First-principles data

crystal  symmetry  theory  interband ε2 (3 eV)  interband ε2 (5 eV)
ScCoCuSi2 (scandium cobalt copper silicide)  I-4m2  r²SCAN  14  9.7